First-principles data

PET-MAD-S 1.6 (machine-learned potential) predicts that the Ta-Cu compound TaCu<sub>5</sub> (space group P-62m, #189) has a lowest optical phonon at the zone centre (negative if imaginary) of 96.88 cm⁻¹.
DFT (PBEsol) predicts that Mn<sub>3</sub>Co<sub>4</sub>Ge (manganese cobalt germanide) (space group I4/mmm, #139) (remark: without LO-TO splitting) has a highest zone-center phonon frequency of 306 cm⁻¹.